First-principles data

We ran HSE06 (relaxed in HSE06) on one Cl atom replacing one O atom in a-InGaZnO4 cooled at a rate of 270 K ps⁻¹ (in place of an O atom that had two Ga neighbors at 1.82 and 1.84 Å and one In neighbor at 2.31 Å) (remark: a learned potential made the glass; not checked against measurements; one site in one model; may include the glass's own relaxation; includes a lasting rearrangement of the glass) and found that its transition level ε(+1/−1) measured down from the CBM is -0.18 eV.